Simulation summary

a-SiO2 model C with Sb migrating around site 60 along O-Si(IV)-O (Si-O-Si = 131° and 129°) / HSE06 (VASP, on a learned potential's structure) / E_final − E_initial for the jump: 0.634 eV / diffusion barrier: 2.07 eV
a (10-13) grain boundary in Ru with C in hole 1 and S for its roomy atom / r2SCAN (our DFT code, on a learned potential's structure, mesh ang: 32, transmission mesh ang: 130) / specific resistance: 0.6839 fΩ m²
Si-site Se at the junction of amorphous Ti0.50Si0.50 with Si (sample no. 3, layer 2, site no. 2, local environment: 1 Ti, 4 Si) / r2SCAN meta-GGA / dopant-induced volume change: 14.2 Å³ / residual ΔE after dopant removal: 0.020 eV / absolute value of the volume change that persists after the dopant is removed: 0.71 Å³
Mo Σ11(113) grain boundary with C at interstitial site 1 / r2SCAN (our DFT code, on a learned potential's structure, mesh ang: 32) / ΔE_seg per defect: -2.79 eV / γGB: 0.695 J/m²
Si⁰ → Si²⁺ → O hop of P in Si(110)/SiO2 interface model E (entry 30, d_Si-Si = 2.35 Å, θ_Si-O-Si = 138°) / HSE06 (CP2K, on relaxed structures) / defect formation energy E_form, taking the atom in crystalline silicon as the reference: 2.49 eV / E_final − E_initial for the jump: -0.212 eV
oxygen on Ru_ML/Rh(111) / the mean of r2SCAN and BEEF-vdW / adsorption energy of oxygen at a coverage of 1/4 ML: -2.85 eV / E_ads(O) from 1/4 to 1/2 ML: -2.35 eV / ΔE_ads(O, 1/2 → 1 ML): -1.73 eV / adsorption-induced work-function shift ΔΦ at θ = 1/4 ML: 0.20 eV / ν(O–surface) at 1/4 ML coverage: 487 cm⁻¹ / energy to exchange the top two layers with adsorbed oxygen: 0.11 eV per atom
P-on-Si defect in atomic layer 3 (site 1, next to 4 Si atoms) of the Si/amorphous Ti0.50Si0.50 junction, wide sample 1 / r2SCAN meta-GGA / dopant-induced volume change: -5.55 Å³ / residual ΔE after dopant removal: 0.025 eV / absolute value of the volume change that persists after the dopant is removed: 2.4 Å³
oxygen on Ru(0001) at +6% strain / HSE06 (our DFT code) / adsorption energy of oxygen at a coverage of 1/4 ML: -3.08 eV / E_ads(O) from 1/4 to 1/2 ML: -2.19 eV / ΔE_ads(O, 1/2 → 1 ML): -2.01 eV / adsorption-induced work-function shift ΔΦ at θ = 1/4 ML: 0.37 eV
SiHF insertion into H3Si-SH / MP2 (PySCF) / barrier to insertion: -5.61 kJ mol⁻¹ / overall reaction energy: -205.21 kJ mol⁻¹
Se-for-Si substitution in layer 2 of wide a-Ti0.50(Si,Ge)0.50/Si0.5Ge0.5 interface sample 7 (site 2, NN: 2 Ge + 2 Si) / HSE06 with spin–orbit coupling / segregation energy relative to the bulk: -1.85 eV / change in electron barrier height (ΔΦB,n): -0.245 eV
oxygen on a monolayer of Co on Cu on Ni(111) / BEEF-vdW (Quantum ESPRESSO) / adsorption energy of oxygen at a coverage of 1/4 ML: -2.75 eV / E_ads(O) from 1/4 to 1/2 ML: -1.83 eV / ΔE_ads(O, 1/2 → 1 ML): -1.15 eV / ν(O–surface) at 1/4 ML coverage: 480 cm⁻¹
C-doped Ru (20-21) GB (interstitial site 2) / r2SCAN meta-GGA / ΔE_seg per defect: -1.16 eV / volume expansion per unit boundary area: 0.278 Å
O_ads on Zr(0001) covered with one monolayer of Al (strain = +2%) / PET-MAD (a learned potential) / adsorption energy of oxygen at a coverage of 1/4 ML: -5.63 eV / E_ads(O) from 1/4 to 1/2 ML: -5.68 eV / ΔE_ads(O, 1/2 → 1 ML): -5.80 eV / ν(O–surface) at 1/4 ML coverage: 244 cm⁻¹
oxygen on a monolayer of Li on Pt(111) / PET-MAD (a learned potential) / adsorption energy of oxygen at a coverage of 1/4 ML: -4.17 eV / E_ads(O) from 1/4 to 1/2 ML: -3.03 eV / ΔE_ads(O, 1/2 → 1 ML): -2.31 eV / ν(O–surface) at 1/4 ML coverage: 340 cm⁻¹
substitutional Al on Ge site 2, coordinated by 3 Ti, 2 Ge and 1 Si, in atomic layer 1 of the Si0.5Ge0.5/amorphous Ti0.50(Si,Ge)0.50 interface (sample 10) / r2SCAN (VASP, relaxed) / segregation energy relative to the bulk: -0.282 eV / change in electron barrier height (ΔΦB,n): 0.0881 eV / dopant-induced volume change: -1.35 Å³
Sn-for-Si substitution at plane 3, site 3 (4-fold coordinated by Si) in a-Co0.50Si0.50-on-Si contact sample 2 / a tunnelling model on r2SCAN (VASP, relaxed) / decimal logarithm of the specific contact resistivity in ohm cm²: -8.86
Σ3(111) grain boundary in Cu with C in hole 1 and its roomy atom taken out and S for its tight atom, in a 4-fold cell / PET-MAD (a learned potential) / ΔE_seg per defect: -0.0822 eV / γGB: 0.707 J/m² / volume expansion per unit boundary area: 1.30 Å
Σ11(332) grain boundary in Mo with a vacancy at its most open atomic site / LDA (CP2K, on a learned potential's structure) / specific resistance: 0.9008 fΩ m²
oxygen diffusion along O–Si⁴⁺–O around site 12 in model A of the Si(111)/SiO2 interface (Si–O–Si bond angles of 133° and 130°) / PET-MAD (a learned potential) / E_final − E_initial for the jump: -0.692 eV / diffusion barrier: 0.27 eV
a-Ti0.33Si0.67/Si contact sample #1 with Si-site Al in the film (site #5, neighbors 6 × Ti, 2 × Si) / PET-MAD (a learned potential, unrelaxed) / segregation energy relative to the bulk: -0.23 eV
Ru (21-30) GB + 2 O (interstitial, sites 1 and 2) / LDA (SIESTA, unrelaxed, minimal basis) / specific resistance: 0.4776 fΩ m²
Σ5(310) grain boundary in tungsten with phosphorus segregated to interstitial site 1 / LDA (VASP, on a learned potential's structure) / ΔE_seg per defect: -2.69 eV
Ga_Ge at the a-Ti0.50(Si,Ge)0.50/Si0.5Ge0.5 contact (plane 4, site 4, 2 Ge + 2 Si neighbours, sample 1) / a tunnelling model on HSE06 with spin–orbit coupling / decimal logarithm of the specific contact resistivity in ohm cm²: -9.31
Σ5(310) grain boundary in cobalt with sulfur segregated to interstitial site 1 / PET-OMATPES (a learned potential) / ΔE_seg per defect: -1.90 eV / γGB: -0.115 J/m² / volume expansion per unit boundary area: 0.633 Å